Task: estimate the r2SCAN result for LuThAl6 in P-6m2 (remark: doubtful).
Answer: ΔH_mix relative to ThAl3 (P63/mmc) and LuAl3 (P63/mmc) 19.56 meV per atom